First-principles data

Calculations on trigonal Ti2YScO6 in P3m1, trigonal with vdW-DF yield a magnetic moment of 0.2 μB per atom. With PBE+U, we obtain for orthorhombic EuOs2Si2 in Fddd, orthorhombic a magnetic moment of 1.4 μB per atom.